Simulation summary

According to r2SCAN+SOC, LaThPt4Si4 (Cmmm) (remark: doubtful: this method may have relaxed the cell to another structure than the given one) has a mixing energy relative to ThPt₂Si₂ and LaPt₂Si₂ in the I4/mmm structure of 1.135 meV/atom.